- bare W(110), reaction [CHO2]* + HfCl4 → Cl* + [CHO2]HfCl3* at a full inhibitor layer of HCOOH (bound by HCOOH → CHO2* + ½ H2; 7.4 per nm²), 1.48 nm² cell, gas at 10 Pa: transition-state theory on optB88-vdW//r²SCAN+rVV10 (remark: not checked against measurements; from a constrained structure, not a true saddle; the product can fall back, so it assumes a further step that takes 1 s; with estimated vibrations) log10 of the net rate per site in s⁻¹, ignoring competing reactions (150 °C) -22.4, log10 of the net rate per site in s⁻¹, ignoring competing reactions (250 °C) -18.2, log10 of the net rate per site in s⁻¹, ignoring competing reactions (350 °C) -17.0
- dehydrated amorphous SiO2 with 1.4 free OH groups per nm² and strained, exposed Si atoms, reaction SiHCl3 → SiCl3* + H*, 1.45 nm² cell, gas at 10 Pa: transition-state theory on ωB97M-V//r²SCAN+rVV10 (remark: r2SCAN+rVV10 missed its lab check on sticking probabilities; one patch of a glass that a learned potential made; the product can fall back, so it assumes a further step that takes 1 s; the slab has a lower form) log10 of the net rate per site in s⁻¹, ignoring competing reactions (150 °C) -3.0, log10 of the net rate per site in s⁻¹, ignoring competing reactions (250 °C) -2.5, log10 of the net rate per site in s⁻¹, ignoring competing reactions (350 °C) -2.2, log10 of the net rate per site in s⁻¹, ignoring competing reactions (450 °C) -2.4